Calculated properties

Formula & Space group & System & Functional & Remark & Mean electron effective mass [electron masses] \\
\hline
Cd$_{4}$STe$_{3}$ & P$\bar{4}$3m & - & PBEsol+D3(BJ) & - & 0.07 \\
ordered Rb$_{1.5}$K$_{0.5}$CuAs & Pm, no. 6 & - & HSE06 hybrid DFT & - & 0.26 \\
Mg6SSeTe4 & P3m1 & applied [0001]–[11-20] shear of +2.25% & PBEsol+D3 & - & 0.23 \\
perovskite TiCdO$_{3}$ & Pnma & uniaxial strain ε = -1.6% along [001] & r2SCAN meta-GGA & doubtful & 0.90 \\